Simulation summary

Calculations on AlH$_{2}$ on Al-terminated D0₂₃-ZrAl$_{3}$(110) with rev-vdW-DF2 yield a shortest bond from adsorbate Al to surface Al of 2.66 Å, a shortest bond from adsorbate Al to surface Zr of 2.78 Å, a shortest bond from adsorbate H to surface Al of 1.73 Å and a longest Al-H bond length within the adsorbate of 1.84 Å.